We ran DFT-r2SCAN on Zr₅AuZn₄ (space group P4/mmm) and found that its resistivity–mean free path product along the worst axis is 70.9 ×10⁻¹⁶ Ω m².
We ran DFT-r2SCAN on La₂Pt₃As (space group Fmmm) and found that its resistivity–mean free path product along the worst axis is 62.0 ×10⁻¹⁶ Ω m².
When CaRu₂GeN (space group Cmcm) is calculated with DFT-r2SCAN, the resistivity–mean free path product along the worst axis is 18.6 ×10⁻¹⁶ Ω m².
We ran DFT-r2SCAN on Zr₅Ru₄Ag (space group P4/mmm) and found that its resistivity–mean free path product along the worst axis is 46.7 ×10⁻¹⁶ Ω m².
When CePd2Zn3 (space group P6/mmm) is calculated with DFT-r2SCAN, the resistivity–mean free path product along the worst axis is 13.8 ×10⁻¹⁶ Ω m² and the spin polarisation of the current is -23 %.
When ZrTiCr₄ (space group P3̄m1) is calculated with DFT-r2SCAN, the resistivity–mean free path product along the worst axis is 20.5 ×10⁻¹⁶ Ω m².
We ran DFT-r2SCAN on VRhGa₂ (space group P4/mmm) and found that its resistivity–mean free path product along the worst axis is 21.2 ×10⁻¹⁶ Ω m².
We ran DFT-r2SCAN on ZrTiN₂ (space group R3̄m) and found that its resistivity–mean free path product along the worst axis is 7.25 ×10⁻¹⁶ Ω m².
We ran DFT-r2SCAN on La₂Cu₃Ge₅ (space group Ibam) and found that its resistivity–mean free path product along the worst axis is 36.3 ×10⁻¹⁶ Ω m².
We ran DFT-r2SCAN on Y₅MgAg₄ (space group P4/mmm) and found that its resistivity–mean free path product along the worst axis is 16.9 ×10⁻¹⁶ Ω m².
We ran DFT-r2SCAN on ZrAg₉ (space group C2/m) and found that its resistivity–mean free path product along the worst axis is 20.8 ×10⁻¹⁶ Ω m².
When Mn₂Pd₃Pt₂ (space group C2/m) is calculated with DFT-r2SCAN, the resistivity–mean free path product along the worst axis is 21.4 ×10⁻¹⁶ Ω m².
We ran DFT-r2SCAN on TaNi₆Cu (space group P6̄m2) and found that its resistivity–mean free path product along the worst axis is 21.5 ×10⁻¹⁶ Ω m².
We ran r2SCAN+rVV10 on Y₆SiTe₃S₂ (space group C2/m) and found that its resistivity–mean free path product along the worst axis is 51.0 ×10⁻¹⁶ Ω m².
When FeRh₄Zn₂Sn (space group P4/mmm) is calculated with DFT-r2SCAN, the resistivity–mean free path product along the worst axis is 25.3 ×10⁻¹⁶ Ω m² and the spin polarisation of the current is 43 %.
We ran DFT-r2SCAN on KEuFe₄P₄ (space group P4/mmm) and found that its resistivity–mean free path product along the worst axis is 97.1 ×10⁻¹⁶ Ω m².
We ran DFT-r2SCAN on PdCu₄Ag (space group Cmmm) and found that its resistivity–mean free path product along the worst axis is 10.4 ×10⁻¹⁶ Ω m².
We ran r2SCAN+rVV10 on Ta₂VSe₆ (space group C2/m) and found that its resistivity–mean free path product along the worst axis is 743 ×10⁻¹⁶ Ω m².
When BaSr4Ir (space group C2/c) is calculated with DFT-r2SCAN, the resistivity–mean free path product along the worst axis is 89.0 ×10⁻¹⁶ Ω m² and the spin polarisation of the current is -7 %.
We ran DFT-r2SCAN on HfZrPd₄Ga₂ (space group P6̄m2) and found that its resistivity–mean free path product along the worst axis is 18.1 ×10⁻¹⁶ Ω m².
When BaZnInGa2 (space group Imm2) is calculated with DFT-r2SCAN, the resistivity–mean free path product along the worst axis is 23.8 ×10⁻¹⁶ Ω m².
We ran DFT-r2SCAN on CrPt₆Cu₅ (space group Immm) and found that its resistivity–mean free path product along the worst axis is 18.3 ×10⁻¹⁶ Ω m².
We ran DFT-r2SCAN on Mg5PtAu2 (space group Pbam) and found that its resistivity–mean free path product along the worst axis is 13.3 ×10⁻¹⁶ Ω m².
We ran DFT-r2SCAN on Ag₃Au₄Ga₂ (space group C2/m) and found that its resistivity–mean free path product along the worst axis is 14.4 ×10⁻¹⁶ Ω m².
When LaSc3Ag4 (space group P4/mmm) is calculated with DFT-r2SCAN, the resistivity–mean free path product along the worst axis is 16.4 ×10⁻¹⁶ Ω m².
We ran DFT-r2SCAN on BaRhIn₄ (space group Pmma) and found that its resistivity–mean free path product along the worst axis is 37.4 ×10⁻¹⁶ Ω m².
When Au₃GaBi₂ (space group Imm2) is calculated with DFT-r2SCAN, the resistivity–mean free path product along the worst axis is 14.2 ×10⁻¹⁶ Ω m².
When La₂Au₃Zn₅ (space group Ibam) is calculated with DFT-r2SCAN, the resistivity–mean free path product along the worst axis is 25.4 ×10⁻¹⁶ Ω m².
We ran DFT-r2SCAN on Ta2AlB (space group P63/mmc) and found that its resistivity–mean free path product along the worst axis is 19.7 ×10⁻¹⁶ Ω m².
When CaRh6Sb3As (space group P-6m2) is calculated with DFT-r2SCAN, the resistivity–mean free path product along the worst axis is 19.7 ×10⁻¹⁶ Ω m².
When W₈Mn (space group I4/mmm) is calculated with DFT-r2SCAN, the resistivity–mean free path product along the worst axis is 12.1 ×10⁻¹⁶ Ω m² and the spin polarisation of the current is -18 %.
When Mg₈Zn₂In (space group C2/m) is calculated with DFT-r2SCAN, the resistivity–mean free path product along the worst axis is 15.3 ×10⁻¹⁶ Ω m².